Calculated properties

We ran r²SCAN on Zr6AsS4 (P-62m, #189) and found that its ρ_calc is 5.77 g/cc, its cohesive energy per atom is 5.87 eV atom⁻¹ and its density of states at the Fermi level is 0.463 per eV per atom.
When CoNi4Be8 (I-42m, #121) is calculated with r²SCAN, the ρ_calc is 5.22 g/cc, the energy above the lowest-energy combination of other phases is 156 meV/atom, the cohesive energy per atom is 4.35 eV atom⁻¹ and the density of states at the Fermi level is 0.45 per eV per atom.
We ran r²SCAN on Mg4Ti3O10 (P-1, #2) and found that its ρ_calc is 3.84 g/cc, its energy above the lowest-energy combination of other phases is 22 meV/atom and its cohesive energy per atom is 6.09 eV atom⁻¹.
When Ta2ZnAl5 (P4/mmm, #123) is calculated with r²SCAN, the ρ_calc is 7.47 g/cc, the energy above the lowest-energy combination of other phases is 27 meV/atom, the cohesive energy per atom is 4.73 eV atom⁻¹ and the density of states at the Fermi level is 0.27 per eV per atom.
When MgHgO2 (R-3m) is calculated with r²SCAN, the ρ_calc is 8.00 g/cc and the cohesive energy per atom is 3.65 eV atom⁻¹.
When GaAlO3 (R32, #155) is calculated with r²SCAN, the ρ_calc is 5.30 g/cc, the energy above the lowest-energy combination of other phases is 20 meV/atom and the cohesive energy per atom is 5.67 eV atom⁻¹.
When MoO3 (molybdenum(VI) oxide) (P63/mcm, #193) is calculated with r²SCAN+U, the ρ_calc is 3.94 g/cc and the energy above the lowest-energy combination of other phases is 20 meV/atom. When MoO3 (molybdite, Pnma) is measured, the density is 4.72 g/cm³.
We ran r²SCAN+rVV10 on stibioclaudetite (SbAsO3) and found that its ρ_calc is 5.12 g/cc, its energy above the lowest-energy combination of other phases is -15 meV/atom and its cohesive energy per atom is 4.27 eV atom⁻¹.
We ran r²SCAN+rVV10 on TlLaW2O8 (C2/c, #15) and found that its ρ_calc is 8.18 g/cc, its energy above the lowest-energy combination of other phases is -24 meV/atom and its cohesive energy per atom is 6.46 eV atom⁻¹.
When Sr2SiO4 (strontium orthosilicate) (C2/c, #15) is calculated with r²SCAN, the ρ_calc is 4.32 g/cc, the energy above the lowest-energy combination of other phases is 56 meV/atom and the cohesive energy per atom is 6.03 eV atom⁻¹. In experiments on Sr2SiO4 (phase not stated), the density is 4.5 g/cm³.
When NiAl9 (P4/mmm, #123) is calculated with r²SCAN, the ρ_calc is 3.33 g/cc, the energy above the lowest-energy combination of other phases is 39 meV/atom, the cohesive energy per atom is 3.83 eV atom⁻¹ and the density of states at the Fermi level is 0.37 per eV per atom.
We ran r²SCAN on Ta3VMo2Si12 (C222, #21) (spin polarisation off) and found that its ρ_calc is 7.54 g/cc, its cohesive energy per atom is 5.74 eV atom⁻¹ and its density of states at the Fermi level is 0.378 per eV per atom.
When CdMn3In8O16 (P-4m2) is calculated with r²SCAN+U, the ρ_calc is 6.42 g/cc and the energy above the lowest-energy combination of other phases is 1 meV/atom.
We ran HSEsol on ordered PbHf0.75Ti0.25O3 (Pm, #6) and found that its ρ_calc is 9.79 g/cc and its energy above the lowest-energy combination of other phases is 32 meV/atom.
We ran r²SCAN on Ti2ReB2 (P4/mbm, #127) and found that its ρ_calc is 9.06 g/cc, its energy above the lowest-energy combination of other phases is -45 meV/atom, its cohesive energy per atom is 6.76 eV atom⁻¹ and its density of states at the Fermi level is 0.21 per eV per atom.
When Ni2SbTe2 (P63/mmc) is calculated with r²SCAN+rVV10, the ρ_calc is 7.88 g/cc, the energy above the lowest-energy combination of other phases is -29 meV/atom, the cohesive energy per atom is 3.81 eV atom⁻¹ and the density of states at the Fermi level is 0.43 per eV per atom.